Computed values

[DFT-PBEsol] orthorhombic sodium tantalum oxide (Pnma): longest Na bond length in the first coordination shell = 2.728 Å
[DFT-PBE] Ag2Na3F5 (Immm), [001] axis strained uniaxially by +1%: longest Na bond length in the first coordination shell = 2.434 Å, mean transverse normal strain = -0.371 %
[DFT-PBE] monoclinic soda ash, under biaxial strain of -2.4% in the (001) plane: longest Na bond length in the first coordination shell = 2.664 Å, perpendicular strain ε_⊥ along the (001) normal = 2.671 %
[DFT-PBE] ScY2NaS4 (C2/m), [010] axis strained uniaxially by -3%: longest Na bond length in the first coordination shell = 2.766 Å, mean transverse normal strain = 0.846 %
[DFT-r2SCAN] thenardite (sodium sulphate), under biaxial strain of +1.5% in the (001) plane: longest Na bond length in the first coordination shell = 2.510 Å, perpendicular strain ε_⊥ along the (001) normal = -0.532 %
[DFT-PBE] Na2O (disodium oxide) (Pnma), [100] axis strained uniaxially by +3%: longest Na bond length in the first coordination shell = 2.555 Å, mean transverse normal strain = -0.724 %
[DFT-PBE] Ti2LuNaO6 (Amm2): longest Na bond length in the first coordination shell = 2.746 Å
[DFT-r2SCAN] Na2H3CO4F (P21/m), under biaxial strain of +1% in the (010) plane: longest Na bond length in the first coordination shell = 2.501 Å, perpendicular strain ε_⊥ along the (010) normal = -0.479 %